When a surface Hf atom (bonded to 6 O, and to Cl of the adsorbate; 2.0 Å below the adsorbate-free surface's top heavy atom) beside reacted SiMe3Cl (split into C3H9Si (on O) and Cl (on Hf)) on surface-hydroxylated m-HfO<sub>2</sub>(-111) (2.3 OH_t and 2.3 OH_br per nm²) (surface coverage 0.76 nm⁻²) is calculated with r2SCAN ΔSCF on r2SCAN+rVV10 geometries (remark: its lab check passed, but had no case like this; its calibration, in a metal, may not carry over; other products may be lower; less sure for a transition metal in a compound), the Hf 4f7/2 XPS peak position on a binding-energy scale zeroed at the adsorbate-free surface's vacuum level and calibrated with one measured line is 21.42 eV.